With RPBE//rev-vdW-DF2, we obtain for the reaction Ru(Me-amd)2(CO)2* → Ru(Me-amd)2(CO)* + CO* on Ru(10-15) precovered with 10.6 B per nm² (1.69 nm² cell, Me-amd: N,N'-dimethylacetamidinate) (remark: the barrier may be far too high, as the path may not begin at the reactant's lowest pose; the saddle has no imaginary mode on a rigid slab; the surface itself rearranges; the search may have missed a lower arrangement of the layer) an energy of the transition state relative to the gas-phase reactant of -0.24 eV. With ωB97M-V/C-PCM//B3LYP-D4, we obtain for the aqueous-phase oxidation of SiH2(GeH3)-GeH3 (a cluster representing SiGe) at the Si-Ge bond by the HO2⁻ ion (4 further explicit waters, etchant at 1 mol/L, multistep oxidation) (remark: this method missed its lab check; ωB97M-V's barriers for Ge and SiGe are far above those from measured etch rates) a Gibbs energy barrier at 25 °C (largest rise from the reactants or any minimum reached first) of 39.3 kJ/mol and a log10 of the Eyring rate per bond in s⁻¹ (25 °C, 1 mol/L of etchant) of 5.9.